Relaxed structures from a DFT study of Si on Hf's site near the interface of amorphous HfO2 on amorphous In3GaZn2O8

They can include metastable forms and reference structures, such as a clean host or a free molecule. Learned potentials proposed many of the starting structures, and made any amorphous part.

A periodic cell (Ga10Hf39In30O160SiZn20, charge +4), relaxed in r2SCAN:
260
Lattice="11 0 0 0 11 0 0 0 26.6804" pbc="T T T"
O 4.4 5.731 0.327
In 1.743 9.223 0.281
O 5.105 10.997 0.514
Ga 0.845 4.067 0.741
O 3.507 8.246 0.712
In 9.653 1.809 0.944
O 10.503 5.367 0.906
Zn 5.029 1.861 1.084
O 0.405 7.762 1.131
O 7.039 5.29 1.389
Zn 6.918 7.374 1.437
O 7.444 9.627 1.474
O 8.854 7.321 1.554
In 9.648 9.361 1.788
O 0.578 2.591 1.908
O 0.71 10.195 1.914
In 1.883 0.94 1.981
O 1.945 5.046 1.975
In 4.845 9.495 1.956
In 3.662 6.496 2.093
Zn 7.201 0.426 2.163
O 3.565 2.147 2.431
Zn 5.91 4.117 2.377
In 8.892 5.244 2.356
Ga 0.741 6.442 2.426
O 9.206 0.38 2.463
O 6.439 2.265 2.478
O 9.14 3.181 2.79
O 5.402 7.601 2.751
O 3.129 10.398 2.944
Zn 3.025 3.796 3.295
O 2.128 7.335 3.298
O 4.613 5.007 3.449
O 5.795 10.719 3.499
O 10.49 5.929 3.672
In 1.534 9.239 3.729
Zn 4.232 0.843 3.844
O 10.247 9.077 3.896
Zn 7.711 2.412 3.958
In 10.984 3.357 3.993
O 0.658 1.263 4.275
O 7.873 5.624 4.259
In 9.915 0.111 4.518
In 5.746 6.569 4.654
In 9.222 7.38 4.696
O 1.839 3.959 4.782
O 7.251 8.075 4.947
O 7.982 0.7 4.955
In 6.61 9.948 5.306
O 3.468 1.346 5.49
O 7.038 3.101 5.698
O 9.785 3.653 5.668
O 3.828 6.927 5.7
O 1.829 9.328 5.786
Ga 8.103 4.641 5.851
In 1.505 1.139 6.238
In 2.581 5.288 6.194
O 4.721 9.734 6.345
O 6.252 5.463 6.377
O 10.618 0.036 6.541
Ga 3.334 8.486 6.548
O 9.895 7.923 6.582
Ga 4.233 0.436 6.91
Zn 5.487 3.613 6.858
In 7.625 1.435 6.967
Zn 0.297 9.178 7.007
O 7.407 10.379 7.208
O 5.536 1.634 7.406
O 3.813 4.25 7.486
O 8.774 5.314 7.462
O 1.012 5.522 7.504
In 10.547 3.976 7.697
O 2.713 0.336 7.929
O 0.811 2.25 7.94
Ga 9.112 7.051 7.957
O 9.046 2.335 8.129
Zn 6.316 6.068 8.182
O 2.779 8.118 8.285
In 10.292 0.584 8.585
O 7.487 7.558 8.748
O 6.268 4.098 8.812
O 0.467 9.769 8.909
Zn 1.409 6.745 8.997
In 6.987 9.677 9.083
O 10.364 7.015 9.322
Zn 5.386 1.382 9.416
Zn 2.097 1.953 9.363
In 2.61 9.834 9.531
In 4.246 4.499 9.572
O 4.973 10.45 9.576
O 7.246 1.248 9.713
In 7.958 3.398 9.778
O 10.007 4.251 9.822
O 5.199 6.464 9.822
O 9.008 10.026 9.752
O 3.938 2.473 9.893
O 2.571 5.677 10.253
Ga 10.455 8.797 10.283
O 10.379 1.17 10.569
O 2.271 0.484 10.788
Ga 9.74 5.89 10.832
O 1.235 8.003 10.781
In 6.939 7.087 10.971
O 7.92 5.268 11.131
In 3.692 7.221 11.139
O 1.603 2.988 11.193
O 6.63 9.143 11.19
In 8.454 0.56 11.252
O 9.107 7.642 11.367
O 3.531 9.204 11.527
Ga 5.12 10.183 11.536
In 10.552 3.022 11.575
O 8.439 2.72 11.828
Zn 0.708 0.357 11.866
In 3.508 1.981 11.941
O 3.984 4.125 12.083
In 1.946 4.825 12.138
O 5.418 0.955 12.234
O 10.739 9.68 12.203
O 10.773 5.176 12.27
O 5.38 6.78 12.554
Zn 7.917 4.265 12.911
In 1.158 8.209 12.875
O 8.134 10.741 13.111
O 10.799 1.556 13.205
O 2.621 6.648 13.163
In 9.068 8.687 13.163
Ga 4.891 5.137 13.283
O 2.565 1.112 13.634
O 5.125 9.954 13.668
O 6.267 4.086 13.848
Zn 5.717 8.126 13.94
O 1.231 3.944 13.991
O 10.588 7.353 14.005
Hf 6.331 0.506 14.186
O 8.777 5.232 14.333
O 7.558 8.042 14.298
Zn 3.291 10.388 14.278
Zn 9.681 0.516 14.386
Hf 10.75 5.347 14.519
Hf 1.148 2.057 14.73
O 2.097 8.829 14.689
O 4.185 5.304 15.021
O 5.211 1.945 15.191
Hf 3.031 7.017 15.339
O 8.084 0.752 15.356
O 0.35 0.169 15.506
O 10.193 3.285 15.498
Zn 7.987 6.615 15.472
O 4.783 8.021 15.659
Hf 5.701 3.977 15.819
O 1.299 6.051 15.832
O 3.121 10.684 16.243
O 5.97 10.776 16.172
O 2.425 2.324 16.276
O 7.509 3.008 16.445
O 6.62 5.607 16.488
Hf 1.319 9.78 16.649
Si 9.086 3.385 16.659
O 9.785 5.966 16.744
Hf 4.294 1.16 16.877
O 7.59 7.982 17.047
Hf 5.763 8.976 17.143
Hf 7.712 0.844 17.281
O 2.51 7.864 17.298
O 10.825 8.353 17.34
O 4.504 3.482 17.397
O 9.038 4.906 17.453
O 0.464 4.217 17.684
O 9.433 10.789 17.735
Hf 0.808 6.48 17.78
O 9.33 2.344 17.943
Hf 2.266 3.389 17.949
O 5.953 1.315 18.261
Hf 9.056 8.8 18.297
Hf 6.9 6.219 18.369
O 5.306 7.439 18.481
O 4.496 9.952 18.493
O 7.216 10.041 18.5
O 1.337 10.669 18.47
O 3.436 1.815 18.704
O 2.38 5.307 18.799
O 0.996 2.153 19.112
Hf 10.585 0.529 19.253
O 6.154 4.728 19.279
Hf 10.379 3.716 19.393
O 8.412 7.161 19.418
Hf 3.585 8.216 19.407
Hf 5.289 2.969 19.472
O 10.765 5.857 19.521
O 1.505 7.724 19.727
O 10.066 9.476 19.956
Hf 2.554 0.685 20.143
Hf 5.96 10.718 20.062
O 8.746 4.467 20.42
O 6.897 2.35 20.456
O 9.892 1.969 20.571
Hf 1.628 5.807 20.704
O 3.673 6.686 20.75
O 2.737 9.708 20.746
O 4.568 1.051 20.755
O 5.121 9.079 20.897
O 0.655 0.171 21.023
O 0.577 3.986 21.05
O 4.318 3.708 21.115
Hf 9.347 6.277 21.088
Hf 0.72 9.055 21.225
O 7.41 10.632 21.378
O 2.323 1.917 21.757
Hf 7.637 3.454 21.889
O 0.148 6.954 21.875
O 8.105 7.561 22.049
Hf 0.316 2.104 22.114
Hf 4.471 5.484 22.247
O 6.487 5.152 22.311
O 2.329 5.605 22.576
Hf 3.957 9.105 22.607
Hf 4.205 2.144 22.668
Hf 8.26 9.471 22.65
O 2.011 8.535 22.822
O 10.274 9.371 22.793
O 8.924 5.232 22.924
O 4.214 0.017 23.112
O 6.288 2.344 23.164
O 9.019 2.541 23.184
O 4.903 7.345 23.271
O 4.123 4.032 23.636
O 0.625 0.655 23.722
Hf 7.308 6.53 23.747
O 0.506 3.235 23.807
Hf 1.407 6.848 23.854
O 7.323 8.589 24.242
O 8.654 10.865 24.245
Hf 9.778 4.187 24.516
Hf 7.579 1.66 24.599
O 3.269 1.828 24.575
Hf 10.55 10.216 24.704
O 3.814 9.164 24.838
O 6.171 0.172 24.896
O 10.995 5.864 24.902
O 5.826 5.767 24.98
O 2.868 6.284 25.061
O 0.622 8.465 25.245
Hf 4.161 0.092 25.26
Hf 1.216 1.874 25.272
O 8.072 3.463 25.394
O 8.502 6.165 25.376
Hf 3.882 4.296 25.609
Hf 4.56 7.355 25.584
Hf 7.327 9.864 26.036
O 10.88 0.538 26.204
O 10.619 3.098 26.176
O 9.32 9.111 26.208
O 2.193 3.487 26.296
Zn 6.813 4.628 26.271
Hf 10.063 7.071 26.341
O 5.318 3.158 26.396
O 2.417 0.274 26.505
O 7.957 0.927 26.63
O 6.101 8.277 26.557

A periodic cell (Ga10Hf39In30O160SiZn20, charge +3, net moment 1 μB), relaxed in r2SCAN:
260
Lattice="11 0 0 0 11 0 0 0 26.6804" pbc="T T T"
O 4.335 5.733 0.304
In 1.73 9.243 0.28
O 5.085 10.994 0.498
Ga 0.823 4.081 0.749
O 3.493 8.256 0.704
O 10.481 5.374 0.875
In 9.617 1.824 0.96
Zn 5.07 1.863 1.086
O 0.419 7.753 1.104
O 7.002 5.286 1.41
Zn 6.897 7.374 1.427
O 8.848 7.333 1.53
O 7.418 9.666 1.473
In 9.607 9.377 1.796
O 0.569 2.6 1.903
O 0.692 10.193 1.905
In 1.865 0.946 1.995
O 1.93 5.05 1.981
In 4.861 9.505 1.966
In 3.659 6.495 2.1
Zn 7.216 0.397 2.334
In 8.88 5.261 2.333
O 3.563 2.149 2.413
Ga 0.739 6.457 2.42
O 9.228 0.395 2.481
O 6.427 2.26 2.505
Zn 5.929 4.11 2.461
O 9.137 3.195 2.766
O 5.386 7.602 2.753
O 3.12 10.403 2.926
Zn 3.02 3.792 3.286
O 2.126 7.343 3.292
O 4.595 5.015 3.461
O 5.769 10.693 3.564
O 10.495 5.923 3.657
In 1.537 9.245 3.724
Zn 4.231 0.857 3.828
O 10.256 9.071 3.897
Zn 7.743 2.441 3.969
In 10.978 3.373 3.987
O 7.882 5.617 4.239
O 0.679 1.261 4.26
In 9.935 0.112 4.516
In 5.755 6.574 4.664
In 9.229 7.366 4.693
O 1.844 3.927 4.783
O 7.994 0.682 4.943
O 7.271 8.085 4.902
In 6.63 9.934 5.345
O 3.476 1.331 5.489
O 7.032 3.096 5.68
O 9.772 3.633 5.652
O 3.824 6.904 5.698
O 1.848 9.307 5.787
Ga 8.073 4.648 5.858
In 1.521 1.15 6.227
In 2.586 5.253 6.201
O 6.301 5.502 6.37
O 4.744 9.697 6.381
O 10.644 0.04 6.53
O 9.891 7.916 6.585
Ga 3.347 8.457 6.552
Ga 4.252 0.414 6.891
In 7.634 1.444 6.941
Zn 5.479 3.597 6.872
Zn 0.298 9.172 6.978
O 7.466 10.371 7.229
O 5.563 1.575 7.416
O 3.797 4.229 7.504
O 8.799 5.287 7.473
O 0.999 5.493 7.481
In 10.548 3.957 7.675
O 2.742 0.316 7.927
O 0.826 2.235 7.949
Ga 9.156 7.013 7.967
O 9.051 2.32 8.134
Zn 6.337 6.064 8.17
O 2.829 8.081 8.303
In 10.3 0.583 8.575
O 7.535 7.529 8.784
O 6.302 4.11 8.851
O 0.487 9.767 8.877
Zn 1.457 6.686 8.962
In 7.028 9.649 9.092
Zn 2.163 1.905 9.309
O 10.428 6.984 9.319
Zn 5.399 1.313 9.392
In 4.259 4.49 9.543
In 2.635 9.803 9.527
O 5.002 10.375 9.639
O 7.251 1.251 9.783
In 7.969 3.356 9.809
O 5.219 6.462 9.826
O 9.043 10.023 9.761
O 3.972 2.459 9.885
O 10.001 4.239 9.851
Ga 10.51 8.775 10.229
O 2.59 5.632 10.304
O 10.4 1.184 10.566
O 1.335 8.043 10.743
O 2.308 0.462 10.755
Ga 9.778 5.869 10.858
In 6.973 7.043 10.97
In 3.696 7.224 11.1
O 6.722 9.109 11.232
In 8.489 0.539 11.264
O 1.638 2.946 11.31
O 7.969 5.248 11.3
O 9.169 7.632 11.309
In 10.578 3.024 11.592
Ga 5.191 10.126 11.58
O 3.575 9.18 11.657
Zn 0.734 0.376 11.819
In 3.575 1.934 11.899
O 8.482 2.671 11.88
O 4.019 4.072 12.154
In 1.979 4.783 12.211
O 10.776 9.7 12.151
O 5.464 0.916 12.283
O 10.751 5.146 12.343
O 5.383 6.787 12.546
In 1.248 8.282 12.811
Zn 8.014 4.16 13.014
In 9.086 8.735 13.038
O 8.18 10.714 13.149
O 10.825 1.567 13.241
Ga 4.999 5.13 13.237
O 2.571 6.603 13.222
O 2.694 0.987 13.579
O 5.289 9.875 13.691
O 6.352 4.09 13.888
O 10.645 7.389 13.906
Zn 5.872 8.042 13.988
O 1.192 3.908 14.128
O 7.724 7.721 14.132
Hf 6.373 0.513 14.209
Zn 3.424 10.273 14.235
Zn 9.703 0.527 14.423
Hf 1.308 1.94 14.645
Hf 10.918 5.519 14.615
O 2.141 8.814 14.655
O 9.047 4.49 14.897
O 4.26 5.327 14.986
O 5.147 1.948 15.2
Hf 3.089 7.056 15.316
O 0.411 0.153 15.442
O 8.103 0.854 15.35
Zn 8.566 7.076 15.644
O 4.869 7.989 15.67
Hf 5.514 3.893 15.783
O 1.523 5.937 15.911
O 5.965 10.777 16.145
O 2.533 2.224 16.234
O 10.717 2.831 16.196
O 3.17 10.617 16.205
O 6.968 5.44 16.326
Si 8.26 4.335 16.367
O 10.13 6.274 16.366
O 7.334 2.997 16.461
Hf 1.335 9.856 16.686
Hf 4.318 1.051 16.911
O 0.236 3.647 17.109
O 7.621 8.006 17.065
Hf 5.79 8.997 17.164
Hf 7.809 1.007 17.324
O 2.485 7.951 17.268
O 4.423 3.571 17.443
O 10.812 8.533 17.395
O 9.466 10.764 17.632
Hf 0.709 6.706 17.691
Hf 2.279 3.301 17.882
O 8.748 4.69 17.86
O 5.953 1.337 18.285
O 9.164 2.076 18.35
Hf 7.014 6.175 18.365
O 5.339 7.43 18.428
Hf 9.011 8.926 18.379
O 4.502 9.994 18.451
O 7.223 10.085 18.526
O 1.317 10.79 18.455
O 2.002 5.152 18.621
O 3.407 1.802 18.692
O 0.895 2.281 19.059
Hf 10.488 0.641 19.241
O 6.068 4.793 19.243
Hf 10.037 3.7 19.328
O 10.663 5.86 19.348
Hf 3.593 8.215 19.4
Hf 5.28 3.002 19.489
O 8.346 7.217 19.471
O 1.466 7.75 19.666
O 9.999 9.573 19.998
Hf 5.921 10.745 20.063
Hf 2.501 0.709 20.161
O 6.846 2.416 20.515
O 8.616 4.514 20.486
O 3.604 6.561 20.549
Hf 1.494 5.785 20.605
O 9.839 2.026 20.693
O 2.692 9.732 20.712
O 4.525 1.058 20.754
O 5.044 9.069 20.853
O 0.625 0.236 21.004
O 0.376 4.084 21.027
O 4.274 3.717 21.091
Hf 9.304 6.296 21.105
Hf 0.677 9.105 21.211
O 7.324 10.628 21.409
O 2.284 2.001 21.727
O 0.1 7.003 21.774
Hf 7.573 3.49 21.988
Hf 0.287 2.203 22.125
O 8.094 7.581 22.073
Hf 4.393 5.52 22.191
O 6.415 5.187 22.334
O 2.255 5.661 22.48
Hf 3.905 9.151 22.617
Hf 4.167 2.182 22.672
Hf 8.228 9.498 22.68
O 1.969 8.571 22.792
O 10.254 9.393 22.787
O 8.868 5.252 22.944
O 4.16 0.062 23.107
O 6.225 2.383 23.206
O 4.803 7.366 23.198
O 8.966 2.582 23.259
O 4.05 4.085 23.594
O 0.593 0.704 23.719
O 0.471 3.298 23.826
Hf 7.275 6.552 23.769
Hf 1.38 6.869 23.83
O 7.272 8.609 24.241
O 8.632 10.892 24.236
O 3.245 1.879 24.574
Hf 9.728 4.228 24.565
Hf 7.549 1.685 24.651
Hf 10.526 10.252 24.707
O 3.791 9.195 24.823
O 6.141 0.188 24.892
O 10.956 5.916 24.871
O 5.781 5.807 24.98
O 2.829 6.304 25.013
O 0.61 8.505 25.23
Hf 4.134 0.128 25.267
Hf 1.177 1.901 25.278
O 8.016 3.512 25.428
O 8.478 6.185 25.38
Hf 3.849 4.296 25.584
Hf 4.514 7.378 25.6
Hf 7.285 9.897 26.081
O 10.859 0.555 26.207
O 10.58 3.104 26.181
O 9.29 9.137 26.197
O 2.154 3.521 26.282
Zn 6.737 4.649 26.3
Hf 10.043 7.111 26.344
O 5.28 3.142 26.352
O 2.394 0.303 26.494
O 6.068 8.278 26.549
O 7.95 0.961 26.6

A periodic cell (Ga10Hf39In30O160SiZn20, charge +3, net moment 1 μB), relaxed in r2SCAN:
260
Lattice="11 0 0 0 11 0 0 0 26.6804" pbc="T T T"
O 4.35 5.731 0.318
In 1.721 9.242 0.269
O 5.073 0.014 0.517
Ga 0.84 4.082 0.748
O 3.479 8.256 0.711
O 10.499 5.385 0.907
In 9.635 1.827 0.959
Zn 5.036 1.889 1.073
O 0.398 7.777 1.127
O 7.004 5.312 1.429
Zn 6.907 7.398 1.438
O 7.422 9.627 1.478
O 8.848 7.334 1.575
In 9.626 9.379 1.792
O 0.581 2.604 1.919
O 0.698 10.207 1.91
In 1.881 0.945 1.974
O 1.935 5.056 1.983
In 4.84 9.505 1.953
In 3.651 6.504 2.096
Zn 7.194 0.433 2.168
In 8.881 5.254 2.345
O 3.562 2.157 2.414
Zn 5.917 4.124 2.442
Ga 0.726 6.454 2.42
O 9.203 0.394 2.479
O 6.415 2.277 2.501
O 9.132 3.189 2.782
O 5.382 7.612 2.759
O 3.123 10.408 2.94
Zn 3.016 3.799 3.276
O 2.114 7.339 3.302
O 4.595 5.02 3.47
O 5.794 10.721 3.507
O 10.485 5.926 3.671
In 1.532 9.248 3.719
Zn 4.241 0.859 3.824
O 10.248 9.08 3.896
Zn 7.722 2.394 3.958
In 10.99 3.353 3.981
O 0.668 1.255 4.277
O 7.869 5.613 4.262
In 9.923 0.111 4.522
In 5.748 6.57 4.652
In 9.225 7.378 4.686
O 1.846 3.943 4.774
O 7.256 8.067 4.946
O 7.992 0.693 4.969
In 6.619 9.945 5.298
O 3.476 1.348 5.477
O 7.055 3.09 5.703
O 9.8 3.629 5.655
O 3.836 6.919 5.691
Ga 8.132 4.619 5.838
O 1.841 9.318 5.78
In 1.521 1.123 6.236
In 2.598 5.274 6.169
O 4.731 9.72 6.329
O 6.257 5.453 6.377
O 10.634 0.019 6.542
Ga 3.344 8.476 6.542
O 9.909 7.91 6.573
Zn 5.515 3.6 6.844
Ga 4.249 0.427 6.881
In 7.639 1.414 6.986
Zn 0.312 9.162 7
O 7.411 10.355 7.207
O 5.548 1.622 7.39
O 8.795 5.295 7.446
O 3.846 4.243 7.463
O 1.046 5.467 7.495
In 10.564 3.948 7.69
O 2.744 0.311 7.914
O 0.835 2.227 7.943
Ga 9.145 7.026 7.951
O 9.074 2.321 8.119
Zn 6.353 6.053 8.184
O 2.817 8.085 8.283
In 10.313 0.565 8.584
O 6.308 4.09 8.812
O 7.525 7.521 8.755
O 0.511 9.749 8.901
Zn 1.457 6.695 8.98
In 7.019 9.629 9.079
O 10.418 6.975 9.289
Zn 5.396 1.321 9.393
Zn 2.118 1.935 9.363
In 4.281 4.483 9.546
In 2.669 9.812 9.52
O 5.001 10.393 9.59
O 7.262 1.23 9.697
O 9.044 10.007 9.733
In 7.978 3.356 9.787
O 10.012 4.228 9.827
O 5.224 6.442 9.821
O 3.97 2.465 9.872
Ga 10.514 8.756 10.247
O 2.602 5.604 10.268
O 10.39 1.162 10.564
O 2.31 0.462 10.765
Ga 9.772 5.866 10.824
O 1.288 7.948 10.781
In 6.953 7.034 11.014
In 3.679 7.19 11.114
In 8.458 0.531 11.235
O 1.619 2.932 11.237
O 7.963 5.234 11.232
O 6.693 9.102 11.189
O 9.155 7.623 11.295
O 3.56 9.166 11.535
In 10.563 3.003 11.598
Ga 5.168 10.125 11.557
Zn 0.723 0.339 11.808
O 8.456 2.659 11.822
In 3.583 1.933 11.9
O 5.473 0.918 12.234
O 3.986 4.059 12.17
In 1.964 4.762 12.169
O 10.781 9.665 12.15
O 10.774 5.146 12.283
O 5.333 6.758 12.537
In 1.194 8.195 12.858
Zn 7.967 4.159 12.968
In 9.079 8.724 13.042
O 8.165 10.712 13.116
O 10.812 1.533 13.225
O 2.589 6.566 13.227
Ga 4.902 5.128 13.311
O 2.715 0.986 13.592
O 5.211 9.877 13.615
O 6.304 4.106 13.851
O 10.568 7.345 13.934
O 1.176 3.835 14.036
O 7.615 7.75 14.018
Zn 5.759 8.048 13.97
Hf 6.351 0.482 14.209
Zn 3.415 10.243 14.326
Zn 9.676 0.524 14.419
Hf 10.847 5.385 14.532
Hf 1.318 1.883 14.627
O 8.993 4.51 14.618
O 2.114 8.79 14.68
O 4.32 5.353 15.093
O 5.269 1.991 15.19
O 8.07 0.733 15.37
Hf 3.062 7.011 15.374
O 0.379 0.166 15.461
Zn 8.361 7.03 15.539
O 4.807 8.041 15.666
Hf 5.789 3.932 15.818
O 1.385 5.956 15.853
O 5.82 10.738 16.075
O 2.43 2.326 16.235
O 3.073 10.718 16.234
O 10.429 3.657 16.294
O 7.164 5.466 16.323
O 9.809 6.031 16.329
O 7.637 3.074 16.415
Si 8.735 4.443 16.399
Hf 1.302 9.803 16.689
Hf 4.339 1.154 16.861
O 7.609 8.023 17.054
Hf 5.784 9.001 17.179
Hf 7.876 1.107 17.323
O 2.443 7.883 17.276
O 10.762 8.383 17.342
O 4.504 3.482 17.354
O 0.21 4.112 17.456
O 9.496 10.753 17.636
Hf 0.623 6.539 17.679
Hf 2.214 3.318 17.915
O 8.677 4.676 18.069
O 5.995 1.368 18.22
Hf 7.076 6.132 18.346
O 9.264 2.068 18.365
O 5.313 7.415 18.399
Hf 9.007 8.917 18.352
O 4.49 9.977 18.482
O 7.219 10.099 18.507
O 1.312 10.701 18.471
O 3.422 1.826 18.673
O 2.097 5.195 18.68
O 0.948 2.198 19.091
O 6.022 4.817 19.227
Hf 10.509 0.607 19.261
Hf 10.051 3.699 19.382
O 10.666 5.875 19.445
Hf 3.594 8.183 19.377
Hf 5.284 3.011 19.453
O 8.351 7.229 19.481
O 1.468 7.741 19.701
O 10.015 9.543 19.991
Hf 2.527 0.684 20.118
Hf 5.931 10.715 20.051
O 6.856 2.442 20.499
O 8.664 4.523 20.605
Hf 1.515 5.796 20.633
O 3.619 6.584 20.604
O 4.551 1.052 20.728
O 9.862 1.993 20.736
O 2.723 9.711 20.723
O 5.083 9.054 20.871
O 0.662 0.208 21.015
O 0.458 4.043 21.029
O 4.299 3.711 21.099
Hf 9.301 6.334 21.127
Hf 0.701 9.094 21.201
O 7.343 10.651 21.403
O 2.324 1.962 21.711
O 0.104 6.994 21.844
Hf 7.555 3.486 21.997
Hf 0.344 2.185 22.104
O 8.063 7.604 22.089
Hf 4.403 5.506 22.197
O 6.421 5.19 22.354
O 2.27 5.653 22.513
Hf 3.918 9.139 22.596
Hf 4.179 2.164 22.655
Hf 8.223 9.52 22.682
O 1.975 8.568 22.809
O 10.24 9.409 22.793
O 8.863 5.301 23.017
O 4.192 0.044 23.105
O 6.222 2.372 23.238
O 4.819 7.363 23.237
O 8.922 2.6 23.304
O 4.051 4.066 23.6
O 0.616 0.687 23.729
O 0.459 3.276 23.829
Hf 7.27 6.562 23.78
Hf 1.37 6.869 23.828
O 7.277 8.623 24.261
O 8.621 10.905 24.274
O 3.242 1.856 24.564
Hf 9.728 4.212 24.566
Hf 7.529 1.705 24.687
Hf 10.527 10.255 24.698
O 3.777 9.193 24.836
O 6.142 0.182 24.915
O 10.948 5.911 24.893
O 5.774 5.793 24.988
O 2.823 6.3 25.035
O 0.6 8.502 25.237
Hf 4.136 0.12 25.259
Hf 1.187 1.899 25.276
O 8.442 6.212 25.443
O 8.056 3.492 25.519
Hf 3.867 4.301 25.582
Hf 4.504 7.374 25.587
Hf 7.294 9.872 26.055
O 10.852 0.565 26.211
O 10.61 3.116 26.202
O 9.297 9.134 26.214
O 5.309 3.143 26.338
O 2.182 3.508 26.295
Zn 6.765 4.683 26.306
Hf 10.04 7.104 26.347
O 2.393 0.301 26.503
O 6.055 8.285 26.561
O 7.92 0.938 26.675
